Task: estimate the HSE06 result for a vacancy–H defect pair (Vac(Ga)–H(i)) in zinc-blende GaP (charge -1, spin 1/2, about Cs symmetry, nucleus: H with 1 P at 1.42 Å, part of the defect, 2.98 Å from the atom with the most spin).
Answer: smallest-magnitude principal value of the ¹H hyperfine tensor -1.20 MHz, median-magnitude eigenvalue of A(¹H) -1.87 MHz and strongest principal component of the ¹H hyperfine interaction 5.93 MHz

Task: estimate the HSE06 result for a Mg–H defect pair (Mg(Zr)–H(i)) in monoclinic ZrO2 (space group #14) (charge 0, spin 1/2, about C1 symmetry, nucleus: H with 1 O at 0.99 Å, 1 Mg at 2.12 Å and 1 Zr at 2.50 Å, part of the defect, 2.94 Å from the atom with the most spin) (remark: this charge is never the stable one).
Answer: smallest-magnitude principal value of the ¹H hyperfine tensor -1.79 MHz, median-magnitude eigenvalue of A(¹H) -4.19 MHz and strongest principal component of the ¹H hyperfine interaction 4.34 MHz

Task: estimate the HSE06 result for a B–H defect pair (B(Si)–H(i)) in zircon-type HfSiO4 (charge +1, spin 1/2, about C1 symmetry, nucleus: H with 1 O at 0.98 Å and 1 Hf at 2.55 Å, part of the defect, 2.71 Å from the atom with the most spin).
Answer: smallest-magnitude principal value of the ¹H hyperfine tensor -2.89 MHz, median-magnitude eigenvalue of A(¹H) -3.06 MHz and strongest principal component of the ¹H hyperfine interaction 6.61 MHz

Task: estimate the HSE06 result for a C–H defect pair (C(Si)–H(i)) in 3C-SiC (3C polytype, charge 0, spin 1/2, about C3v symmetry, nucleus: H with 1 C at 1.09 Å, part of the defect, 1.65 Å from the atom with the most spin).
Answer: smallest-magnitude principal value of the ¹H hyperfine tensor 13.6 MHz, median-magnitude eigenvalue of A(¹H) -43.4 MHz and strongest principal component of the ¹H hyperfine interaction -43.4 MHz